[rev-vdW-DF2] amorphous InGaZnO4 with a surface OH density of 6.9 nm⁻², band of the umbrella of CH3 bonded to C (mixed with the wag of CH2 bonded to C and N; 2 modes per cell) at the reacting site before the step O-SiH2(NEt2)* + H2O → O-SiH2(OH)* + HNEt2 (earlier: SiH2(NEt2)2 binds at O-H and loses NEt2 as HNEt2), 1.2 nm² cell (remark: not checked against measurements; one small patch, and a learned potential made the glass): infrared intensity (per cell, field normal to the surface) = 1.9 km/mol
[DFT (PBEsol)] clean monoclinic HfO2(-111) surface, band of the Hf-N stretch of N bonded to two C and Hf (mixed with the torsion of CH3 bonded to N; one mode per cell) at the reacting site after the step SiMe2(NMe2)2 → SiMe2(NMe2)* + NMe2*, 1.3 nm² cell (remark: not checked against measurements; the product may have lower forms; less sure, as it couples to atoms that were held): infrared intensity (per cell, field normal to the surface) = 3.0 km/mol
[DFT (PBEsol)] alpha-cristobalite SiO2 (101) surface carrying 4.9 × 10¹⁴ single silanols/cm², band of the Si-O stretch of OH bonded to Si (the higher in wavenumber of 2 such; one mode per cell) at the reacting site after the step O-SiH3* + H2O → O-SiH2(OH)* + H2 (earlier: SiH3(NiPr2) binds at O-H and loses NiPr2 as HNiPr2), 1.6 nm² cell (remark: not checked against measurements; the product may have lower forms; rough, from few k-points): infrared intensity (per cell, summed over both in-plane directions) = 82 km/mol
[DFT (PBEsol)] Si(110) covered with hydrogen except at the reacting site, band of the Si-C stretch of CH3 bonded to Si (one mode per cell) at the reacting site after the step SiH3CH3(g) → SiH3* + CH3* (at two bonded surface atoms (bare Si and bare Si)), 1.3 nm² cell (remark: not checked against measurements; the product may have lower forms): infrared intensity (per cell, field normal to the surface) = 0.8 km/mol